Computed values

- TaSbO5 (Pm): PBE hole effective mass m_h* harmonically averaged over directions 2.100 m0
- MgCdZn2S4 (Amm2), +1.2% biaxial strain in the (010) plane: WC hole effective mass m_h* harmonically averaged over directions 0.411 m0
- Cs3Cl2Br (Immm), -1.2% uniaxial strain along [100]: PBEsol (remark: doubtful) hole effective mass m_h* harmonically averaged over directions 1.570 m0
- SnPbI6 (R3), -0.8% uniaxial strain along [11-20]: rev-vdW-DF2 hole effective mass m_h* harmonically averaged over directions 0.909 m0, strain energy per atom 0.123 meV/atom, uniaxial stress (+ tensile, − compressive) -0.114 GPa
- NaAgGeS3 (P21): PBE+D3(BJ) (remark: doubtful) hole effective mass m_h* harmonically averaged over directions 0.724 m0
- VTaO5 (P2/m), on the lattice of TaNbO5: r2SCAN hole effective mass m_h* harmonically averaged over directions 1.748 m0
- MgSiN2 (R3m): AM05 (remark: doubtful) hole effective mass m_h* harmonically averaged over directions 0.853 m0
- Zn6SSe3Te2 (P3m1): PBEsol hole effective mass m_h* harmonically averaged over directions 0.236 m0
- Mg2BVO6 (R3), -3% uniaxial strain along [11-20]: PBEsol hole effective mass m_h* harmonically averaged over directions 2.083 m0, strain energy per atom 6.955 meV/atom, uniaxial stress (+ tensile, − compressive) -7.718 GPa
- GaInLi2O4 (C2/m): r2SCAN+D3(BJ)-ATM (remark: doubtful) hole effective mass m_h* harmonically averaged over directions 1.292 m0
- LaMg4NaSb4 (P2/m), on the lattice of NaMg4LaBi4: LDA hole effective mass m_h* harmonically averaged over directions 0.239 m0
- MoWSe4 (Pmma): optB88-vdW hole effective mass m_h* harmonically averaged over directions 0.979 m0
- Zn3MgO4 (P3m1), +1% biaxial strain in the (11-20) plane, other dimensions held: PBEsol hole effective mass m_h* harmonically averaged over directions 0.605 m0, strain energy per atom 1.962 meV/atom, mean in-plane stress (negative in compression) 2.917 GPa
- AlB3N3As (Pmm2): r2SCAN+D3(BJ) (remark: doubtful) hole effective mass m_h* harmonically averaged over directions 0.375 m0
- GaInSe2 (R3m): LAK hole effective mass m_h* harmonically averaged over directions 0.299 m0
- cubic BaTiO3 (Pm-3m), -1% uniaxial strain along [001]: PBE (remark: doubtful) hole effective mass m_h* harmonically averaged over directions 1.188 m0